formula, method, minimum adsorbate–surface C–Si distance [Å], minimum adsorbate–surface C–Ni distance [Å], longest C–H bond in the adsorbed species [Å], largest C-C bond length inside the adsorbate [Å]
CHCHCCCH(ads) on NiSi(111) with Ni/Si termination, rev-vdW-DF2, 1.89, 2.05, 1.10, 1.51